Computed values

Formula, Space group, System, Functional, V/N [Å³ per atom]
TiZn2Al5, #12, "(010) biaxial strain, ε = +2%", HSEsol, 16